Computed values

r2SCAN+rVV10 run on amorphous Si3N4 with 4.3 NH2 and 4.3 NH per nm², HfI4 adsorbed on a full inhibitor layer of butanal (bound by butanal → C4H8O*; 0.9 per nm²), 1.16 nm² cell (remark: one patch of a glass that a learned potential made; the slab has a lower form) finished: shortest distance from the molecule's Hf to the surface's N = 2.30 Å, height of the precursor's Hf above the undisturbed layer's top heavy atom = -2.7 Å, net Bader charge of the adsorbed molecule = -0.04 e
r2SCAN+rVV10 run on bare TiN(100), tetrakis(ethylmethylamido)hafnium adsorbed, 1.16 nm² cell (remark: crowded by its periodic images) finished: shortest distance from the molecule's Hf to the surface's N = 2.28 Å, shortest distance from the molecule's N to the surface's Ti = 2.34 Å, elongation of the molecule's most stretched Hf-N bond on adsorption = 8 %, net Bader charge of the adsorbed molecule = -0.24 e